* CsNb(PO4)2(11-2) surface (C2/m), 2 O termination above O, from the bulk band edges: HSE06 ionization energy 9.01 eV
* Sr2CoSbO6 (C2/m), vacancy-mediated Sr self-diffusion, ion charge: 2, path: the easiest that leads in all three directions: r2SCAN+U on a learned potential's paths migration barrier in all three directions 3.74 eV
* Hf3Fe2Si3 (Cmcm), (021) surface, ending in HfFe over Si: r2SCAN moment within spheres of topmost atoms (Fe) 2.59 μB
* ZnP2S6 (C2/c), substitutional In impurity at the Zn site: r2SCAN with HSE06 band edges (remark: further charges may be stable) emission width at 300 K (hole capture at charge -1) 0.42 eV
* Sr2YRuO6 (P2_1/c), neutral missing Sr atom, Sr-rich limit: r2SCAN unrelaxed formation energy 9.34 eV, change of net moment 0.2 μB
* zinc-blende GaAs (F-43m), S on As's site: HSE06 net spin moment (charge +1) 0 μB
* Sr3Pd2Sn4(001) surface (C2/m), Sr termination above Sn: r2SCAN surface energy 0.62 J/m²
* Ca2MgSi2O7(100) surface (P2_1/c), half a plane of O termination above Ca, from the bulk band edges: HSE06 electron affinity 0.75 eV
* RhIn1−xGax (x = 0.267) (Pm-3m), random alloy: r2SCAN mean nearest neighbour distances (Rh–In) 2.76 Å, mean nearest neighbour distances (Rh–Ga) 2.67 Å
* RbZn4(BO3)3 (P2/c), missing O atom, at (x, y, z) = (0.04, 0.25, 0.89), Wyckoff 4g: DD-RSH-CAM (remark: further charges may be stable) transition level above valence band (+2/0) 4.04 eV, transition level below conduction band (+2/0) 3.26 eV
* ordered Hf0.5Zr0.5O2 (Pc), Mg-Sc pair (Mg_Hf–Sc_Hf), ordered alloy phase: HSE06 (remark: the host may rearrange around Mg_Hf–Sc_Hf(+1); the host may rearrange around Mg_Hf–Sc_Hf(0)) transition level above valence band (+1/0) 0.76 eV, transition level below conduction band (+1/0) 4.82 eV
* rock-salt MgO, substitutional Hf impurity at the Mg site: DD-RSH-CAM transition level above valence band (+2/+1) 6.92 eV, transition level below conduction band (+2/+1) 1.65 eV, transition level above valence band (+1/0) 7.82 eV, transition level below conduction band (+1/0) 0.75 eV
* WC-type MoC(0001) surface, half a plane of C termination above Mo: r2SCAN outer atoms move out from slab middle (C) -0.31 Å
* γ-CuMoO4 (P-1), (010) surface, ending in O over MoO, Cu, O, O and O: r2SCAN outer atoms move out from slab middle (O) 0.21 Å
* Cu2Ti3O8(110) surface (C2/m), O termination above O and Cu: r2SCAN outer atoms move out from slab middle (O) 0.11 Å
* SrGa2Se4(011) surface (Cccm), 2 Se termination above Ga: r2SCAN+rVV10 outer atoms move out from slab middle (Se) 0.09 Å